Simulation summary

With r²SCAN, we obtain for SrHfWO6 (P-31c) a r2SCAN gap without the coupling of 3.92 eV.

Calculations on OsSbSe (P2_1/c, No. 14) with r²SCAN yield a r2SCAN gap without the coupling of 1.24 eV.

With r²SCAN, we obtain for SiO2 (C2/m) a r2SCAN gap without the coupling of 6.21 eV. Measurements on SiO2 (amorphous, fused silica) find a band gap of 8.9 eV.

Calculations on HfIn3F9 (Cc, No. 9) with r²SCAN yield a r2SCAN gap without the coupling of 2.46 eV.

With r²SCAN, we obtain for SrP2S6 (C2/c) a r2SCAN gap without the coupling of 2.35 eV.

Calculations on Sn2CaSrS4 (P2/m, No. 10) with r²SCAN yield a r2SCAN gap without the coupling of 1.47 eV.

With r²SCAN, we obtain for KC6OF5·2H2O (C2/c, No. 15) a r2SCAN gap without the coupling of 2.83 eV.

With r²SCAN, we obtain for C30H30ClNO6S (P1, No. 1) a r2SCAN gap without the coupling of 2.84 eV.

With r²SCAN, we obtain for V2CaBaO7 (Pnma, No. 62) a r2SCAN gap without the coupling of 3.63 eV.

Calculations on C15H15ClN4O4 (P-1, No. 2) with r²SCAN yield a r2SCAN gap without the coupling of 1.52 eV.

With r²SCAN, we obtain for Rb2Mo(O2)4 (rubidium tetraperoxomolybdate(VI)) (P2_1/c, No. 14) a r2SCAN gap without the coupling of 1.94 eV.

With r²SCAN, we obtain for SrRb4Br6 (R-3c, No. 167) a r2SCAN gap without the coupling of 4.98 eV.

With r²SCAN, we obtain for In2Ag2Te3Se (C2, No. 5) a r2SCAN gap without the coupling of 0.53 eV.

Calculations on Mg2Al2Te5 (P-3m1) with r²SCAN yield a r2SCAN gap without the coupling of 1.15 eV.

With r²SCAN, we obtain for Ba3CaSe4 (Cmmm) a r2SCAN gap without the coupling of 2.28 eV.

Calculations on C7H5O2I (P2_1, No. 4) with r²SCAN yield a r2SCAN gap without the coupling of 2.37 eV.

With r²SCAN, we obtain for Hg3Cs4F10 (I4/mmm, No. 139) a r2SCAN gap without the coupling of 1.60 eV.

With r²SCAN, we obtain for K2SeO4 (potassium selenate) (Fddd, No. 70) a r2SCAN gap without the coupling of 4.61 eV.

With r²SCAN, we obtain for HgAg2GeTe2Se2 (C2, No. 5) a r2SCAN gap without the coupling of 0.24 eV.

Calculations on PtK2Se2 (Immm, No. 71) with r²SCAN yield a r2SCAN gap without the coupling of 1.22 eV.

With r²SCAN, we obtain for Tl2LiRbCl8 (R32, No. 155) a r2SCAN gap without the coupling of 2.56 eV.

With r²SCAN, we obtain for Ti3Bi3YO12 (Pc, No. 7) a r2SCAN gap without the coupling of 2.85 eV.

Calculations on CaYAsS (R3m) with r²SCAN yield a r2SCAN gap without the coupling of 0.70 eV.

With r²SCAN, we obtain for Ba3In2O5Se (P4/mmm) a r2SCAN gap without the coupling of 0.93 eV.

Calculations on Tl3Y3HfS8 (R-3m) with r²SCAN yield a r2SCAN gap without the coupling of 1.41 eV.

Calculations on AuFr4Cl3 (Cmmm, No. 65) with r²SCAN yield a r2SCAN gap without the coupling of 3.42 eV.

With r²SCAN, we obtain for Rb3Ga2F9 (P63/mmc) a r2SCAN gap without the coupling of 6.95 eV.

Calculations on TaBr2Cl2 (Immm) with r²SCAN yield a r2SCAN gap without the coupling of 1.43 eV.

Calculations on GaIn7O12 (C2/c, No. 15) with r²SCAN yield a r2SCAN gap without the coupling of 1.71 eV.

Calculations on Cs2PoBr4Cl2 (I4/mmm, No. 139) with r²SCAN yield a r2SCAN gap without the coupling of 2.88 eV.

With r²SCAN, we obtain for C4H4N8O2 (P2_1/c, No. 14) a r2SCAN gap without the coupling of 2.37 eV.

Calculations on Ga2SiTe (I-42d, No. 122) with r²SCAN yield a r2SCAN gap without the coupling of 1.09 eV.